Calculated properties

Crystal, Space group, Case, Theory, Remark, Result
Mn7CuO8, P4/mmm, -, HISS, not the ground state, cell volume per atom 10.8 Å^3/atom
GeNi2Si3W2, P4mm, shear strain of +3% between the [100] and [001] directions, DFT (r2SCAN), -, DOS near EF (about ±0.2 eV) 0.680 states/eV per atom; energy difference ΔE with respect to the unstrained lattice 1.407 meV/atom; shear stress 1.113 GPa
Fe2Cu3Ge, P63/mmc, -, WC, -, magnetic moment 0.84 μB per atom
Ru2Si4TaTi, P4mm, -, PET-OMat-S (machine-learned potential), -, lowest optical phonon frequency at Γ (imaginary shown as negative) 100.4 1/cm
B2BaNa2O6Sr, Cm, under biaxial strain of -2% in the (100) plane, hybrid DFT (HSE06), -, largest Ba–ligand distance in the first coordination shell 3.363 angstrom; out-of-plane strain ε⊥ for the (100) orientation 1.334 %
MgTiF6 (magnesium hexafluorotitanate), P-31c, -, SCAN, -, calculated lowest direct bandgap 5.346 eV
Hf2La2O9Si, C2/m, -, SevenNet-l3i5+D3(BJ) (machine-learned potential), -, cell volume per atom 13.6 Å^3/atom
BaO4, P2/m, -, r2SCAN+D3(BJ), -, cell volume per atom 15.2 Å^3/atom
Cs2H5Ni, P4/mmm, -, HISS, -, maximum phonon frequency at Γ (simulation cell) 1851 1/cm
Mo6NbW, P4/mmm, -, DFT (r2SCAN), -, DOS near EF (about ±0.2 eV) 0.481 states/eV per atom
Al2CuIr, Cmme, pressure: 3 GPa, HSE12s+SOC, -, cell volume per atom 13.0 Å^3/atom
Ga2GdLaNi4, P-6m2, -, DFT (r2SCAN), -, magnetic moment 0.90 μB per atom